First-principles data

| Formula | Symmetry | Case | Theory | Result |
|---|---|---|---|---|
| Sr$_{5}$Mn$_{5}$O$_{13}$ | #83 | - | r2SCAN+U | lowest optical vibration at Γ 94 cm⁻¹ |
| Er$_{3}$AlC | #221 | - | r²SCAN | volume 22.2 Å³/atom |
| Li$_{3}$TbP$_{2}$ | #164 | - | r²SCAN | volume 16.2 Å³/atom |
| La2Pd6H | Fm-3m | (111) surface | r²SCAN | work function 3.86 eV |